| Crystal | Symmetry | Case | Theory | Remark | Result |
|---|---|---|---|---|---|
| the gas-phase reaction Hf(CH3)2Cp2 + SiH3NHSiH3 → Hf(N(SiH3)2)(CH3)2Cp + CpH | - | second reactant: a molecular model of an imide bridge; surface modeled: silicon nitride | ωB97M-V//ωB97X-D3(BJ) | not checked against measurements | ΔH‡ (298 K, singlet path, vs. separated reactants) 126.4 kJ mol⁻¹ |
| P21/c-HfO₂ | - | epitaxially strained to the (011) plane of the polar phase at -2% biaxial strain, in its own lowest-energy orientation | PBEsol | not checked against measurements | average clamped static dielectric constant 20.4; static permittivity normal to the film (at fixed strain, with its long axis at about 45° to the film's normal, its twofold axis in the film's plane and the normal within its acute angle) 17.9; mean optical dielectric constant 4.94; smallest principal static relative permittivity, strain-clamped 15.7; intermediate principal static dielectric constant at constant strain 20.6; largest principal static dielectric constant at fixed strain 24.9 |
| reaction MoCp2* → Mo(cyclo[CCHCHCHCH])(Cp)* + H* on Mo/N-terminated β-Mo2N(001) | - | - | harmonic transition-state theory on rev-vdW-DF2 | this method missed its lab check on barriers | log10 of the rate constant of the forward reaction in s⁻¹ at 200 °C 11.8; log10 of the rate constant of the forward reaction in s⁻¹ at 300 °C 11.9; log10 of the rate constant of the forward reaction in s⁻¹ at 400 °C 12.0; log10 of the reverse reaction rate per site in s⁻¹ at unit coverages and 300 °C 5.9 |
| hydroxylated monoclinic ZrO₂(1̄11) facet bearing 4.5 bridging OH groups per square nanometer | - | reaction O-H* + Ru(EtCp)2 → O-Ru(EtCp)* + EtCpH (Ru(EtCp)2 = bis(ethylcyclopentadienyl)ruthenium) at a full inhibitor layer of butanal (bound by butanal + H* → C4H9O*; 3.0 per nm²), less one molecule per cell,, simulation cell cross-section 1.33 nm² | r2SCAN+rVV10 | an unconfirmed saddle | reacting H-C distance at the transition state 1.09 angstrom; reacting Ru-O distance at the transition state 2.61 angstrom; reacting O-H distance at the transition state 2.17 angstrom; shortest reacting Ru–C distance at the TS (of 5) 2.15 angstrom; longest reacting Ru–C distance at the TS (of 5) 2.64 angstrom |
| amorphous InGaZnO_x (In/Ga/Zn molar ratio 2/3/1) | - | In atom (neighbours O at 2.09, 2.16 and 2.17 Å; nearest metal Zn at 3.15 Å; 2.15 Å from the defect) with the most spin in its sphere at an O vacancy holding one H (charge 0; as H on metal; the missing O was bonded to 2 Ga and 1 Zn; nearest metals Zn at 2.1 Å, In at 2.1 Å, In at 2.5 Å, Ga at 3.2 Å and Ga at 3.6 Å) | HSE06 on r2SCAN geometries | a learned potential made the glass; this form is never the stable one in HSE06 | integrated s spin density within the atom's PAW sphere 0.214 electrons; p component of the local spin magnetization in the PAW sphere 0.083 electrons; nd↑ − nd↓ in the atom's PAW sphere -0.001 electrons |
| am-SiO₂ with a surface OH concentration of 4.1 per nm² | - | Ti atom (bonded to 4 I, and to 2 O of the surface) of intact adsorbed TiI4, surface coverage 0.69 nm⁻² | PBEsol ΔSCF on r2SCAN+rVV10 geometries | its lab check passed, but had no case like this; one small patch, and a learned potential made the glass; the surface is metastable, as it has a lower form; its calibration, in a metal, may not carry over; less sure for a transition metal in a compound | Ti 2p3/2 XPS binding energy referred to the vacuum level of the surface before adsorption and calibrated to a single measured peak 462.06 eV |
| gas-phase reaction CH3Cl → CH2Cl + H | - | - | r2SCAN-D4//PBE0-D3(BJ) | - | enthalpy of bond dissociation at 298 K 392.8 kJ mol⁻¹ |
| aqueous SiF2-O in the ring SiF2O(SiH2O) | - | unreacted, with the bond to be attacked shown as a dash | ωB97M-V/SMD//B3LYP-D4 | - | Wiberg bond index of the Si–O bond to the leaving group 0.72; q_IAO(central Si) 2.08 e; leaving O atom charge (IAO) -1.04 e; HOMO energy -11.884 eV; lowest unoccupied MO energy (orbital may be spatially diffuse) 0.687 eV |
| 4H-SiC | P63mc | interstitial Mg, 4H polytype, charge +2, no free-carrier scattering, 1e20 defects/cm³, 300 K, relaxation-time approximation | PBEsol (partly with r2SCAN force constants) + T-matrix and Boltzmann transport | the same calculation in r2SCAN missed its lab check on dopants that give free carriers; the defect's scattering is probably a little low; from a small supercell, whose images affect the defect strongly | phonon frequency at 50% cumulative lattice thermal conductivity 3.7 THz; cutoff phonon mean free path for 50% accumulation of κ_lat 1000 nm |
| amorphous InGaZnO_x (In/Ga/Zn molar ratio 1/2/1) | - | O atom (bonded to 1 In and 2 Ga; 2.83 Å from the defect) at an O vacancy holding two H (charge 0; as two H on metals; the missing O was bonded to 1 In, 2 Ga and 1 Zn; nearest metals Zn at 1.9 Å, Ga at 2.0 Å, In at 2.2 Å, Ga at 3.0 Å and Ga at 3.2 Å) | LAK on r2SCAN geometries | such values missed their lab check; a learned potential made the glass; includes a lasting rearrangement of the glass | ¹⁷O NMR quadrupolar coupling parameter C_Q 4.67 MHz |
| zinc blende Si₀.₅Ge₀.₅ | - | Re_Si, ordered-alloy cell, N↑ − N↓ equivalent to 1 μB with defect charge 0 and 0 μB with defect charge -1 | HISS | this method missed its lab check | E(-1/0) - E_VBM 0.69 eV; E_CBM - E(-1/0) 0.66 eV |
| Ta in place of one Si atom 2.1 Å below the Ru/Si-terminated CsCl-type RuSi(110) surface | - | - | RPBE on rescaled rev-vdW-DF2 geometries | the same calculation in rev-vdW-DF2 missed its lab check on pure metals | Ta_Si defect formation energy with chemical potentials from solid Ta and solid Si 0.11 eV; ΔE_seg (this site minus the equivalent site at 4.2 Å depth) -0.34 eV |
| Ru substituting for Sc at the Σ5 (310)[001] symmetric tilt grain boundary in L12 Al3Sc | - | one solute atom per 1.06 nm² | RPBE | not checked against measurements; the solute relaxes over 1 Å off that site | impurity segregation energy at the most favourable site with respect to a substitutional lattice site in bulk Al₃Sc (negative = exothermic) -0.95 eV |
| gaseous TeO3 | - | name: tellurium trioxide | B2GP-PLYP-D3(BJ)//ωB97X-D3(BJ) | - | adiabatic electron affinity (AEA) 3.69 eV |
| amorphous InGaZnO_x (In/Ga/Zn molar ratio 4/1/1) | - | random atom, defects: none | LAK ΔSCF on r2SCAN geometries | not checked against measurements; a learned potential made the glass | mean Ga 2p binding energy of 8 sites minus that of all Ga atoms in the defect-free film -0.02 eV; Ga 2p core-level binding energy shift relative to the Ga average in the defect-free film (minimum over 8 sites) -0.21 eV; Ga 2p core-level shift (CLS) from the mean Ga 2p BE of the defect-free film, maximum across 8 sites 0.36 eV; 1σ width of the Ga 2p core-level shift (CLS) distribution for 8 sites 0.19 eV; mean Ga 2p core-level binding-energy shift over the 4 sites bonded to 4 O (relative to the Ga mean in the defect-free film) 0.06 eV; mean Ga 2p core-level binding-energy shift over the 3 sites bonded to 5 O (relative to the Ga mean in the defect-free film) -0.11 eV |
| oxygen vacancy (V_O) in amorphous indium gallium zinc oxide with In:Ga:Zn = 1:3:6 | - | N = 154 atoms, sample 5 | r2SCAN + transition-state theory | a learned potential made the glass; not checked against measurements | log D (base 10, D in cm²/s) for the +2 charge state at 100 °C -22.7; log D (base 10, D in cm²/s) for the +2 charge state at 200 °C -18.1; log D (base 10, D in cm²/s) for the +2 charge state at 300 °C -15.1; log D (base 10, D in cm²/s) for the +2 charge state at 400 °C -13.1 |
| GaMg₂ | P6̄2c, no. 190 | structure optimized with r2SCAN | PBEsol | - | areal ballistic conductance for transport normal to the (0001) plane 0.492 ×10¹⁵ S/m²; areal ballistic conductance for transport normal to the (101̄0) plane 0.376 ×10¹⁵ S/m²; areal ballistic conductance for transport normal to the (112̄0) plane 0.373 ×10¹⁵ S/m²; areal ballistic conductance for transport normal to the (101̄1) plane 0.465 ×10¹⁵ S/m² |
| low-density a-InGaZnO₄ (ρ = 5.24 g/cm³) | - | O atom (bonded to 1 Ga and 2 Zn at 1.81 to 1.93 Å), defect-free, melt-quenched sample 1 | r2SCAN with semicore states | such values missed their lab check; a learned potential made the glass | ¹⁷O NMR quadrupolar coupling parameter C_Q 5.85 MHz |
| HfSiO₄ glass | - | reaction Hf-O + H2 → Hf-H + H-O of one molecule with one Hf-O bond, single reaction site picked for a low TS: breaking bond 2.1 Å, first shell of attacked Hf 5 O, first shell of leaving O 3 Hf, angles to the bond at leaving atom 97° and 108° | r2SCAN+rVV10 | a learned potential made the glass; the attacked bond doesn't fully break | ZPE correction to the reaction energy (from the gas-phase molecule and pristine glass) 0.21 eV |
| the fourth transition state in the aqueous cleavage of the Ge-O bond of Ge(OH)F2-OGe(OH)3 (a cluster model of GeO2) by HF with H3O⁺ | - | 3 further explicit waters, etchant at 1 mol/L, its parts already together, associative path; at this point: Ge-O breaks and H transfer | ωB97M-V/SMD//B3LYP-D4 | - | Wiberg bond index of the Ge–O bond to the leaving group 0.06; q_IAO(central Ge) 1.86 e; leaving O atom charge (IAO) -0.83 e |
| wurtzite cadmium selenide | - | Tiᵢ | r2SCAN+rVV10 | - | QTAIM charge of the Ti atom with the defect in the +3 charge state 1.60 e; QTAIM charge of the Ti atom with the defect in the +2 charge state 1.36 e |
| bare β-Ga2O3(010) | - | reaction Ga* + HCOOH(g) → Ga(HCOO)* + H* (on O) at a top Ga atom (originally bonded to 3 O), 1.37 nm² cell | HSE06-D3(BJ)//r2SCAN+rVV10 | not checked against measurements; the surface is metastable, as it has a lower form | ligand-uptake reaction energy -3.45 eV |
| clean AlN(101̄0) surface | - | surface Al atom (bonded to 3 N, and to O of the adsorbate; level with the adsorbate-free surface's top heavy atom) beside intact adsorbed MoO2Cl2, surface coverage 1.08 nm⁻² | PBEsol ΔSCF on r2SCAN+rVV10 geometries | its lab check passed, but had no case like this; partly dissociated, with a bond stretched by over 18%; its calibration, in a metal, may not carry over; at best metastable, as a reacted form is lower | Al 2p3/2 XPS binding energy referred to the vacuum level of the surface before adsorption and calibrated to a single measured peak 77.78 eV |
| amorphous In-Ga-Zn oxide (In:Ga:Zn = 4:2:3) | - | O atom (bonded to 2 In and 1 Ga; 4.00 Å from the defect) at interstitial H (charge -1; as H on metal; nearest metals Zn at 1.8 Å, In at 1.9 Å, Zn at 3.0 Å, Zn at 3.1 Å and In at 3.2 Å) | r2SCAN | such values missed their lab check; a learned potential made the glass; usually not the lowest form at this charge | ¹⁷O NMR quadrupolar coupling parameter C_Q 3.65 MHz; quadrupolar asymmetry 0.28 |
| rock-salt TiN | Fm-3m | As migration by the vacancy mechanism, path: the lowest for long-range travel, on N's site, paired with a vacancy of N | r2SCAN | a rival form or path lies close; not checked against measurements | lowest principal value of the migration dipole tensor, P_saddle − ⟨P_ground⟩ with the ground state averaged over its orientations (positive when it dilates the lattice) 4.9 eV; middle eigenvalue of ΔP = P_saddle − ⟨P_ground state⟩, with ⟨ ⟩ the average over orientations (positive for lattice expansion) 9.1 eV; largest eigenvalue of ΔPij = Pij(saddle) − ⟨Pij(ground state)⟩ averaged over orientations (positive for lattice expansion) 23.2 eV |
| O_i defect in amorphous In-Zn oxide, cation ratio In:Zn = 1:2 | - | at a site where it rests at charge 0 as a peroxide ion, with O bonded to Zn at 1.97 Å, Zn at 2.08 Å, and O bonded to In at 2.13 Å, In at 2.23 Å, Zn at 2.42 Å | HISS | a learned potential made the glass; not checked against measurements, and a related check on crystals missed; one site in one model | E_CBM - E(-2/0) 0.75 eV; E(-2/0) - E_VBM 2.19 eV |
| TS of the ligand exchange BCl₃(g) + AlH₃(g) → BHCl₂(g) + AlH₂Cl(g) | - | S = 0 pathway, step 2 of 2 | ωB97X-D3(BJ) | - | scissile B–Cl bond distance 2.53 angstrom; MBO(B–Cl) for the bond broken during the reaction 0.27; scissile Al–H bond distance 1.93 angstrom; MBO(Al–H) for the bond broken during the reaction 0.22; B–H separation for the bond created by the reaction 1.23 angstrom; Mayer bond index of the B-H bond that the reaction creates 0.74 |
| gas-phase oxidative addition Ru(C2H5)Cp(CO) + SiH2Cl2 → RuH(SiHCl2)(C2H5)Cp(CO) | - | - | transition-state theory with Eckart tunneling on ωB97M-V//ωB97X-D3(BJ) | this method missed its lab check on rates; may be far slower at low pressure | log10 of the per-collision reaction probability at 100 °C in the high-pressure limit -11.1; log10 of the per-collision reaction probability at 200 °C in the high-pressure limit -10.0; log10 of the per-collision reaction probability at 300 °C in the high-pressure limit -9.2; log10 of the per-collision reaction probability at 400 °C in the high-pressure limit -8.7 |
| product complex of the gas-phase reaction Al(CH3CH(CH3)O)(CH3)2 + SiH(NH2)3 → AlH(CH3CH(CH3)O)(CH3) + Si(CH3)(NH2)3 | - | singlet; second reactant: a molecular model of a hydride on nitride; surface modeled: silicon nitride | ωB97X-D3(BJ) | - | Si–C separation for the bond created by the reaction 1.85 angstrom; Mayer bond index of the Si-C bond that the reaction creates 1.18 |
| a-SiO₂/a-InGaZnO₄ stack (model 2) | - | model's 3 O atoms bonded to two In and one Zn in the amorphous InGaZnO4 in a stack | PBEsol on HSE06 geometries | atoms' shifts narrowly missed their lab check; one small model of the interface | mean initial-state O 1s binding energy shift relative to the average in the amorphous InGaZnO₄ interior -0.46 eV; minimum initial-state O 1s core-level shift relative to the mean line inside the amorphous InGaZnO₄ -0.56 eV; highest initial-state O 1s CLS from the average line in the interior of the amorphous InGaZnO₄ -0.25 eV |
| gaseous GaMe2(CF3) | - | name: dimethyl(trifluoromethyl)gallium | binary-encounter-Bethe (BEB) theory on Hartree-Fock orbitals with an ωB97M-V threshold | not checked against measurements | maximum of the total ionization cross section σ_ion(E) for electron collisions 12.5 Å²; electron ionization (EI) cross-section peak energy 94 eV |
| splitting of CHCCHCHC* into CCHCHC* and CH* on Al-terminated γ-TiAl(110) | - | - | rev-vdW-DF2 | not checked against measurements | energy change of the surface reaction, each species adsorbed on its own -0.45 eV |